Computed values

Task: estimate the HSE06 hybrid DFT result for a substitutional Hf impurity at the Y site complexed with a substitutional Ca impurity at the Y site in cubic Y2O3 in Ia-3 (charge +1, spin 1/2, on the Y site with 6 O at a mean 2.28 Å and the Y site with 6 O at a mean 2.28 Å, about C1 symmetry, nucleus: Hf with 6 O at 2.06 to 2.21 Å, part of the defect, 5.6 Å from the atom with the most spin) (remark: the isotropic part lacks core polarization).
Answer: ¹⁷⁷Hf A-tensor eigenvalue of smallest magnitude -0.06 MHz, ¹⁷⁷Hf HFC principal value Aii (second largest in magnitude) -0.10 MHz and ¹⁷⁷Hf HFC principal value Aii (greatest in magnitude) -0.10 MHz

Q: What does HSE06 hybrid DFT give for a substitutional Ba impurity at the Hf site complexed with a substitutional Ba impurity at the Hf site in monoclinic HfO2 (charge -1, spin 1/2, about C1 symmetry, nucleus: Hf with 7 O at 2.03 to 2.23 Å, 6.57 Å from the atom with the most spin) (remark: this charge is never the stable one; the isotropic part lacks core polarization)?
A: The ¹⁷⁷Hf A-tensor eigenvalue of smallest magnitude is 2.66 MHz, the ¹⁷⁷Hf HFC principal value Aii (second largest in magnitude) is 2.71 MHz and the ¹⁷⁷Hf HFC principal value Aii (greatest in magnitude) is 3.35 MHz.

Q: What does HSE06 hybrid DFT give for H at an interstitial site complexed with a substitutional La impurity at the Zr site in HfZrO4 in Pc (polar orthorhombic phase, Hf and Zr in alternate (001) planes, charge -1, spin 1/2, about C1 symmetry, nucleus: Hf with 7 O at 2.06 to 2.23 Å, 3.37 Å from the atom with the most spin) (remark: hardly checked against measurements for such a metal; this charge is never the stable one; the isotropic part lacks core polarization)?
A: The ¹⁷⁷Hf A-tensor eigenvalue of smallest magnitude is 21.0 MHz, the ¹⁷⁷Hf HFC principal value Aii (second largest in magnitude) is 23.3 MHz and the ¹⁷⁷Hf HFC principal value Aii (greatest in magnitude) is 23.8 MHz.